First-principles data

With rev-vdW-DF2, we obtain for the reaction Hf(CH3)2Cp2* → Hf(CH3)Cp2* + CH3* on Si-terminated HfSi(210) (axes b < c < a) (remark: the barrier may be too low, as DFT didn't follow the whole path) a Hf-C distance in the transition state (breaking bond) of 3.19 Å, a magnitude of the transition state's imaginary frequency (rigid slab) of 104 cm-1, a net Bader charge on the adsorbate in the transition state of -0.25 e and a zero-point correction to the forward barrier of -0.01 eV.
Calculations on the reaction Hf(MeCp)2(NH)* → Hf(MeCp)(NH)* + (MeCp)* on Hf/N-terminated HfN(100) with rev-vdW-DF2 yield a Hf-C distance in the transition state (breaking bond) of 3.11 Å, a magnitude of the transition state's imaginary frequency (rigid slab) of 73 cm-1, a net Bader charge on the adsorbate in the transition state of -0.97 e and a zero-point correction to the forward barrier of 0.03 eV.